Calculated properties

With r²SCAN, we obtain for a barium dopant on a titanium site in rutile TiO<sub>2</sub> (space group #136) a Q<sub>Bader</sub>(Ba), q = 0 of 1.58 e and a Q<sub>Bader</sub>(Ba), q = -2 of 1.55 e. With r²SCAN, we obtain for Ba on Ge's site in diamond-cubic Ge (space group Fd-3m) a Q<sub>Bader</sub>(Ba), q = 0 of 1.15 e, a Q<sub>Bader</sub>(Ba), q = -1 of 1.18 e and a Q<sub>Bader</sub>(Ba), q = -2 of 1.19 e.